Computed values

Compound & Space group & Case & Functional & Remark & Result \\
\hline
orthorhombic lead zirconate & - & Cu interstitial (Cuᵢ) & r2SCAN meta-GGA & - & copper Bader net charge at a total defect charge of +3 1.18 e; copper Bader net charge at a total defect charge of +2 1.00 e; copper Bader net charge at a total defect charge of +1 0.58 e; copper Bader net charge at a total defect charge of -1 0.33 e \\
CuCl₂ (001) & - & top Cu atom (originally bonded to 4 Cl) carrying 2 NH2 (the surface has 2 Cl fewer), 1.67 nm² cell & r²SCAN+rVV10 & a lower magnetic state may exist; another spin state is close in energy; its electronic state is in doubt & q_Bader(Cu) 1.03 e; summed ligand Bader charge -0.67 e; outward displacement of the Cu atom -0.04 Å; shortest Cu-surface bond distance, d_min 2.32 Å; number of surface atoms still bonded to the Cu atom 2 \\
ordered Ga₀.₈₇₅Al₀.₁₂₅As & F-43m & Cu-for-Ga substitution (Cu(Ga)), an ordered alloy, on the 4a site with 4 As neighbours at a mean 2.46 Å & r2SCAN meta-GGA & - & copper Bader net charge at a total defect charge of 0 0.28 e; copper Bader net charge at a total defect charge of -1 0.26 e; copper Bader net charge at a total defect charge of -2 0.20 e \\
2H-molybdenum diselenide & - & Cu-for-Mo substitution (Cu(Mo)) & r²SCAN+rVV10 & - & copper Bader net charge at a total defect charge of +1 0.47 e; copper Bader net charge at a total defect charge of 0 0.48 e; copper Bader net charge at a total defect charge of -1 0.48 e; copper Bader net charge at a total defect charge of -2 0.48 e \\
CuCl (110) & - & top Cu atom (originally bonded to 3 Cl) carrying 1 N2H4, 1.60 nm² cell & r²SCAN+rVV10 & the whole slab distorted, so it may not be the real surface & q_Bader(Cu) 0.62 e; summed ligand Bader charge 0.14 e; outward displacement of the Cu atom 0.44 Å; shortest Cu-surface bond distance, d_min 2.21 Å; number of surface atoms still bonded to the Cu atom 3 \\
Ge4SeS3 & P-1 & interstitial Cu, an ordered alloy & r²SCAN+rVV10 & - & copper Bader net charge at a total defect charge of +1 0.39 e; copper Bader net charge at a total defect charge of -1 0.26 e \\
trigonal lithium niobate & - & Cu-for-Nb substitution (Cu(Nb)) & r2SCAN meta-GGA & - & copper Bader net charge at a total defect charge of +3 1.48 e; copper Bader net charge at a total defect charge of +2 1.48 e; copper Bader net charge at a total defect charge of -2 1.51 e; copper Bader net charge at a total defect charge of -3 1.30 e; copper Bader net charge at a total defect charge of -4 0.99 e \\